When HF adsorbed on low-cristobalite SiO$_{2}$(101) with a surface Cl density of 4.9 nm⁻² (coverage 0.61 per nm², intact) is calculated with r2SCAN+rVV10, the closest H···O hydrogen-bonding contact, adsorbate F-H as donor is 1.92 Å and the largest Δd(F-H) on adsorption is 0.010 Å.